DFT results

PBE+D4 predicts that Zn₄S₃O (P4̄3m) has a volume of 18 Å³/atom.